gaseous Ru(CO)2, name: dicarbonylruthenium
functional: PBE0-D3(BJ)//ωB97X-D3(BJ)
ΔE_elec(triplet − singlet): 0.15 eV